First-principles data

According to optB88-vdW, PbAs2Te4 [R-3m] (remark: doubtful: the gap is so narrow that the bands may be inverted) has a conduction-band effective mass of 0.09 m₀. At the N12 level, Na2CaMgAs2 [P-4m2] shows a conduction-band effective mass of 0.12 m₀. According to r2SCAN, Sc5AgS8 [F-43m] has a conduction-band effective mass of 0.67 m₀. According to HSE06, HgPb2Cl4 [C2/m] has a conduction-band effective mass of 0.33 m₀. At the r2SCAN level, LiPbSeI [R3m] shows a conduction-band effective mass of 0.34 m₀. According to r2SCAN+rVV10, BiGeSbSe4 [R3m] has a conduction-band effective mass of 0.95 m₀. According to r2SCAN+D3(BJ), C2MgN2S2 [P21/c] has a conduction-band effective mass of 1.18 m₀. At the LDA level, Sr3PBr3 [Pm-3m] shows a conduction-band effective mass of 0.34 m₀. According to EV93, CsRbAuAs [Ama2] (remark: doubtful) has a conduction-band effective mass of 0.52 m₀. At the optB88-vdW level, CsAuHgTe2 [Cmme] (remark: doubtful) shows a conduction-band effective mass of 0.41 m₀. According to r2SCAN-L, Na2ScInI4Br2 [P-1] (remark: doubtful) has a conduction-band effective mass of 1.23 m₀. At the PBEsol level, Li2InGaS4 [I-4] shows a conduction-band effective mass of 0.31 m₀. At the HSE06 level, Li2CdSnS4 [I-42m] shows a conduction-band effective mass of 0.26 m₀. At the r2SCAN level, LiAgS [Cmme] shows a conduction-band effective mass of 0.47 m₀. At the r2SCAN level, HgMgZnS2Se [Pm] shows a conduction-band effective mass of 0.13 m₀. At the HSE12s level, Ga4C2SSe [I-4] shows a conduction-band effective mass of 0.31 m₀.